Computed values

| Crystal | Symmetry | Functional | Remark | Highest Γ-point phonon frequency [cm⁻¹] |
|---|---|---|---|---|
| In4Ca4AsP3 | Pm, No. 6 | PET-OMAD-S (machine-learned potential) | without LO-TO splitting | 327 |
| Co10MoTa | R-3, No. 148 | EAM (force field) | without LO-TO splitting | 298 |